Computed values

PBEsol run on Co12Nb2P7 (P-6), neutral missing P atom (VP) (next to 7 Co and 2 Nb), 42-atom supercell finished: electronic DOS in a window of about ±0.4 eV centered on the Fermi energy = 0.890 states/eV per atom, electron spin polarization in an energy window around E_F = -14.24 %, cell spin magnetic moment = 9.953 Bohr magnetons, highest spin magnetic moment among all atomic sites = 0.869 Bohr magnetons
r2SCAN run on CuNiCoSi (F-43m) finished: electronic DOS in a window of about ±0.4 eV centered on the Fermi energy = 0.512 states/eV per atom, electron spin polarization in an energy window around E_F = -17.89 %, highest spin magnetic moment among all atomic sites = 1.136 Bohr magnetons
HSE06 run on CuNi3Sn2Sb (Cm) finished: electronic DOS in a window of about ±0.4 eV centered on the Fermi energy = 0.309 states/eV per atom
HSE06 run on Ga2NbTa2 (P4/mbm), Hf dopant on a Ta site (HfTa), substitution level 1/12 finished: electronic DOS in a window of about ±0.4 eV centered on the Fermi energy = 0.304 states/eV per atom
PBEsol run on La2AuCu2 (P4/mbm), neutral Cu interstitial, 30-atom cell finished: electronic DOS in a window of about ±0.4 eV centered on the Fermi energy = 0.736 states/eV per atom
r2SCAN run on PdRuZr2 (P4/mmm), Ag dopant on a Ru site (AgRu), substitution level 1/8 finished: electronic DOS in a window of about ±0.4 eV centered on the Fermi energy = 0.813 states/eV per atom
rev-vdW-DF2 run on Pt4Y3Ge4 (C2/m), neutral Y self-interstitial (Y_i), 33-atom supercell finished: electronic DOS in a window of about ±0.4 eV centered on the Fermi energy = 0.386 states/eV per atom
HSE06 run on CuPdSr2As2 (P-6m2), neutral Pd-on-Cu antisite defect (PdCu), 24-atom supercell (remark: doubtful) finished: electronic DOS in a window of about ±0.4 eV centered on the Fermi energy = 0.294 states/eV per atom
r2SCAN+D3(BJ) run on Sc8C3NS3 (R-3m), neutral C-on-S antisite defect (CS), 30-atom supercell (remark: doubtful: the average over energy may be far from the value at the Fermi level itself, and can even change the other way) finished: electronic DOS in a window of about ±0.4 eV centered on the Fermi energy = 0.238 states/eV per atom
HSEsol run on In3Sr9O2 (P-3), Pb dopant on an In site (PbIn) (site 1 of 2), substitution level 1/9 finished: electronic DOS in a window of about ±0.4 eV centered on the Fermi energy = 0.654 states/eV per atom
PBEsol run on AlAg7Au3 (P3), neutral missing Au atom (VAu), 33-atom supercell finished: electronic DOS in a window of about ±0.4 eV centered on the Fermi energy = 0.293 states/eV per atom
PBEsol run on low-temperature orthorhombic NiLa2O4, Sc dopant on a La site (ScLa), doped with 25% scandium (remark: doubtful) finished: electronic DOS in a window of about ±0.4 eV centered on the Fermi energy = 0.109 states/eV per atom, cell spin magnetic moment = 0.000 Bohr magnetons, highest spin magnetic moment among all atomic sites = 1.279 Bohr magnetons
PBEsol run on Zn4SrGe3 (P4/mmm), Hf dopant on a Sr site (HfSr), doped with 25% hafnium finished: electronic DOS in a window of about ±0.4 eV centered on the Fermi energy = 0.263 states/eV per atom
r2SCAN+D3(BJ) run on Ti2Hf5C7 (P-1), Ta dopant on a Hf site (TaHf) (site 3 of 3), substitution level 1/10 finished: electronic DOS in a window of about ±0.4 eV centered on the Fermi energy = 0.144 states/eV per atom
LDA run on Pt3Nb2S8Se2 (P-3m1) finished: electronic DOS in a window of about ±0.4 eV centered on the Fermi energy = 0.373 states/eV per atom
PBEsol run on Zr6RuBi2 (P31m), neutral Zr-on-Bi antisite, 27-atom cell finished: electronic DOS in a window of about ±0.4 eV centered on the Fermi energy = 0.991 states/eV per atom
HSE06 run on ordered Hf0.5Ti0.5IrCoZn (P-4m2) finished: electronic DOS in a window of about ±0.4 eV centered on the Fermi energy = 0.134 states/eV per atom
vdW-DF3-opt1 run on 1T-titanium diselenide (P-3m1) finished: electronic DOS in a window of about ±0.4 eV centered on the Fermi energy = 0.344 states/eV per atom
HSE06 run on rhombohedral molybdenum diboride, Pd dopant on a Mo site (PdMo), doped with 7.14% palladium finished: electronic DOS in a window of about ±0.4 eV centered on the Fermi energy = 0.199 states/eV per atom
vdW-DF-cx run on Mg3Y3Ir2Zn (P31m), Zr substituting for Y, 1 in 9 finished: electronic DOS in a window of about ±0.4 eV centered on the Fermi energy = 0.656 states/eV per atom
BEEF-vdW run on Ta7Mo (P4/mmm), W substituting for Mo, 1 in 4 finished: electronic DOS in a window of about ±0.4 eV centered on the Fermi energy = 1.208 states/eV per atom
AM05 run on AuLa2Ge (P4/mmm) finished: electronic DOS in a window of about ±0.4 eV centered on the Fermi energy = 0.821 states/eV per atom
PBEsol run on ZnBa4 (I4/m) finished: electronic DOS in a window of about ±0.4 eV centered on the Fermi energy = 1.220 states/eV per atom
PBEsol run on ordered Ti2Sn0.5Si0.5N (P-6m2), Cl dopant on a N site (ClN), substitution level 1/8 finished: electronic DOS in a window of about ±0.4 eV centered on the Fermi energy = 0.623 states/eV per atom